Calculated properties

According to Boltzmann equation in r2SCAN, with S's mass set to 79, Cu$_{2}$ZnSiSe$_{2}$S$_{2}$ in C2 (temperature: 300, mass of: S, mass: 79.0) has a mean lattice thermal conductivity at 300 K by the Boltzmann equation in r2SCAN, with one element's mass changed of 5.47 W/(m K), a lattice thermal conductivity in its best direction at 300 K by the Boltzmann equation in r2SCAN, with one element's mass changed of 5.62 W/(m K), a lattice thermal conductivity in its worst direction at 300 K by the Boltzmann equation in r2SCAN, with one element's mass changed of 5.29 W/(m K), a ratio of the best direction's lattice thermal conductivity to the worst's at 300 K by the Boltzmann equation in r2SCAN, with one element's mass changed of 1.06, a mean lattice thermal conductivity with one isotope of each element at 300 K by the Boltzmann equation in r2SCAN, with one element's mass changed of 5.52 W/(m K) and a mean width of the phonons, as a share of their frequency, at 300 K by the Boltzmann equation in r2SCAN, with one element's mass changed of 2.15 %. At the r2SCAN level, NaPdAl$_{4}$As$_{2}$ in R$\bar{3}$m shows a formation energy of -0.64 eV/atom.